DFT results

Experiment gives NaBiO3 (R-3) a band gap of 2.6 eV. With HSE06@PBE, we obtain for ilmenite NaBiO3 [R-3] a computed VBM–CBM gap of 2.6 eV.
Calculations on AlBNSb [Cm] with PET-OMat-S (machine-learned potential) (remark: doubtful: it includes the strain energy of another functional's geometry) yield a ΔHf of -0.1 eV/atom.
With DFT (PBE), we obtain for Pb2TiSnO6 [Pmm2] (+0.75% biaxial strain in the (100) plane) an E(ε) − E(0) of 0.597 meV per atom and a mean in-plane stress σ∥ (positive = tensile) of 1.142 GPa.
With PET-OMat-S (machine-learned potential), we obtain for NbMoN2 [P-6m2] a volume per atom of 11 Å³/atom.